{"formula": "Ga₅N₂As₃", "sg": "I4̄m2, tetragonal", "xc": "DFT (PBE)", "mean atomic volume [A^3/atom]": 18.7}